Sr9Bi2Te6(001) in P-1, #2 by r2SCAN+rVV10 (remark: may be polar) → E_surf 0.71 J m-2
Sr3GeO5 in Pa-3, #205 by PBEsol → mean specific surface energy of the Wulff polyhedron 0.89 J m-2, Wulff shape flatness 1, elongation of the equilibrium crystal shape 1, particle sphericity from the Wulff construction 0.95, ΔEf (5 nm particle) -2.508 eV atom⁻¹
Ca2TaO4(001) in Pbca, #61 by r2SCAN → E_surf 0.78 J m-2
Rb2Co3Ga13(031) in Amm2, #38 by r2SCAN+rVV10 → E_surf 1.05 J m-2
Ac2SiO4Te in Pbcm, #57 by r2SCAN+rVV10 → volume per atom 18.1 Å³ per atom
K10Cu9Hf10Se30 in Amm2, no spin by r2SCAN+rVV10 → volume per atom 23.7 Å³ per atom
Ca2FeAlO6 in P21/c, #14 by r2SCAN → calculated electronic band gap 1.23 eV
nisbite (NiSb2), (211) slab, treated as non-magnetic by r2SCAN → work function Φ 4.61 eV